Computed values

Task: estimate the HSE06 hybrid DFT result for trigonal HfW2O8 in P-3m1.
Answer: mean hole mass within the layers in HSE06 4.28 mₑ